Calculated properties

SrNiIn4 (Cmcm), (110) surface, 4.3 Å film | PET-OMat-S (machine-learned potential) | E_surf 0.66 J m-2
SrCa2Mg3O6 (C2/m) | rigid-ion Morse (force field) | Voigt–Reuss–Hill shear modulus 62.73 GPa | modulus of elasticity (Hill average) 160.2 GPa | max. Γ phonon freq. (computed cell) 614.1 cm^-1 | SrCa5O6–SrMg5O6 mixing energy (C2/m endmembers as reference) 46.66 meV per atom | ν (Hill average) 0.277 | polycrystalline longitudinal sound velocity 7.307 km/s
CuAgB2Se4 (I-4) | LDA (remark: doubtful) | directionally averaged hole effective mass (harmonic mean) 0.495 m₀
V3SiC (Cmcm), (110) surface plane, d_slab = 8.6 Å | HSE06 | calculated energy band gap 0.00 eV